Simulation summary

Task: estimate the r²SCAN+rVV10 result for a surface O atom (bonded to 4 Mg, and to Mo of the adsorbate; 0.5 Å above the adsorbate-free surface's top heavy atom) beside intact adsorbed MoF6 on bare MgO(100) (coverage 0.71 per nm²) (remark: a bond of the surface opens).
Answer: d_O-Mg 2.28 Å and O–Mo bond length to the adsorbate 1.92 Å